DFT results

We ran mTASK on GaBNAs (Cmm2) (remark: doubtful) and found that its orientationally averaged effective hole mass (harmonic average) is 0.812 m0.
When GeO2 (C2/m) (under uniaxial strain of +1% in the [001] direction) is calculated with DFT-PBEsol (remark: doubtful), the orientationally averaged effective hole mass (harmonic average) is 3.797 m0.